Simulation summary

Q: What does r2SCAN give for the point defect V_Rb (q = 0) (site 2 of 2) in Rb2TlInO4 [P2/m, monoclinic] (32-atom supercell, elemental reference states)?
A: The ΔEf is 3.13 eV.